First-principles data

* (101) surface of α-cristobalite SiO2 with 4.9 Q³ silanols/nm², band of the O-H stretch of OH bonded to Si (one mode per cell) at the reacting site before the step O-SiMe3* + Al2Me6 → O-Al2Me5* + SiMe4 (earlier: SiMe3(NMe2) binds at O-H and loses NMe2 as HNMe2), supercell cross-section 1.6 nm²: DFT-PBEsol d_avg of the bonds involved in the stretching mode 0.978 Å
* hydroxylated m-HfO2(001) (7.6 μ-OH per nm²), band of the antisymmetric Hf-O stretch of OH bonded to two Hf (mixed with the bend of OH bonded to two Hf; one mode per cell) at the reacting site after the step O-H* + (O)2HfCl2* → (O)3HfCl* + HCl (earlier: HfCl4 binds at O-H and loses Cl as HCl, then the grafted group loses Cl as HCl to another O-H; one surface proton had also moved), supercell cross-section 1.1 nm²: rev-vdW-DF2 (remark: the product may have lower forms) d_avg of the bonds involved in the stretching mode 2.176 Å